First-principles data

DFT-r2SCAN predicts that Co2MnFeS4 (cobalt manganese iron sulfide) in I-4 has a K0 of 66 GPa. DFT-r2SCAN gives a (100)-oriented surface of BiPdSe (bismuth palladium selenide) in P213 (slab: large) a H adsorption energy (r2SCAN) of 0.03 eV, an energy of adsorption of CO (r²SCAN meta-GGA) of -0.68 eV and a r²SCAN adsorption energy difference ΔE_H − ΔE_CO of 0.71 eV. DFT-HSE06 gives monoclinic nickel diphosphide a calculated lowest direct bandgap of 1.44 eV. In experiments on NiP2 (C2/c), the band gap is 0.5 eV (monoclinic, polycrystal, thermal gap extrapolated to 0 K, resistivity vs temperature). DFT-r2SCAN predicts that Ge23WN32 in R-3m has a shear modulus G of 160 GPa and a Young's modulus (Y) of 394 GPa. the study of doping limits (r2SCAN, against HSE06's band edges) predicts that Mg2Sn3O8 (magnesium tin oxide) in P63mc has an n-type doping limit below the CBM of -0.27 eV, a lowest Fermi level attainable by p-type doping, referenced to the VBM of 2.08 eV and a minimum of the electron and hole doping limits of -0.27 eV. r2SCAN+rVV10 predicts that a (10-10)-oriented surface of LiAlZr6I12 (lithium aluminum zirconium iodide) in R-3 has an E_surf of 0.28 J/m2. r2SCAN+rVV10 gives Zr3Ru4Bi in P4/mmm a ρ of 10.39 g cm⁻³, a ΔE vs. competing phases of 110 meV per atom, an energy of cohesion of 6.33 eV/atom and a D(EF) of 0.31 per eV per atom. DFT-r2SCAN gives the (121) surface of ZrFe4Si2 in Pnnm an E_surf of 2.17 J/m2. DFT-r2SCAN gives the (001) NiAu31Tl15GeAs4P28 surface in Pm a H adsorption energy (r2SCAN) of 0.01 eV, an energy of adsorption of CO (r²SCAN meta-GGA) of -0.94 eV and a r²SCAN adsorption energy difference ΔE_H − ΔE_CO of 0.95 eV. DFT-r2SCAN gives Hf8O15F2 in P-1 a weighted surface energy γ̄ (Wulff shape) of 0.72 J/m2, a proportion of the equilibrium particle surface occupied by the dominant facet type of 65 %, a Wulff shape flatness of 3.76, a crystal elongation from the Wulff construction of 1.09, an equilibrium morphology sphericity of 0.66 and a formation energy of a 5-nanometer particle of -3.706 eV/atom. DFT-r2SCAN gives Ta4C3 (tantalum carbide) in Pm-3m a volume of 12.4 A^3/atom. DFT-r2SCAN predicts that Fe4Ga2B (iron gallium boride) in I4/mcm has a total magnetic moment per atom of 1.39 μB per atom. DFT-r2SCAN gives Zn4InAlAs2Se4 in C2 a shear modulus G of 31 GPa and a Young's modulus (Y) of 80 GPa. r2SCAN+U with 2.5 eV on Cr predicts that trirutile Cr2WO6 (u: Cr 2.5) has a η_OER of 0.39 V, a ΔG_O* − ΔG_OH* of 1.62 eV and a free energy of adsorption ΔG_ads of OH of 1.37 eV. DFT-r2SCAN predicts that pyrite-type silica in Pa-3 has a ρ of 4.55 g cm⁻³, a ΔE vs. competing phases of 546 meV per atom and an energy of cohesion of 5.90 eV/atom. Experimentally, SiO2 (amorphous, fused quartz fiber) has a density of 2.2 g/cm³. Experimentally, SiO2 (phase not stated) has a cohesive energy of 1864.9 kJ/mol, or 6.4428 eV per atom (298 K). DFT-r2SCAN gives SrLa2W2ReN9 in P-1 a volume of 17.8 A^3/atom.